BEEF-vdW on rev-vdW-DF2 geometries gives an ordered monolayer of the amine C10H6F17N (R-NH2 → RNH2*, R = 1H,1H,2H,2H-perfluorodecyl) on adsorbate-free Rh(111) surface (remark: this kind of calculation missed its lab check) a packing density with the lowest energy per molecule among 2.3, 2.68 and 3.22 of 2.68 molecules/nm².
r²SCAN+rVV10 on rev-vdW-DF2 geometries gives an ordered monolayer of the carboxylic acid C19H38O2 (R-COOH → RCOO* + H*, R = octadecyl, H* on a surface anion) on bare β-Ga2O3(010) (remark: this kind of calculation missed its lab check) a packing density with the lowest energy per molecule among 1.46, 2.91 and 4.37 of 1.46 molecules/nm².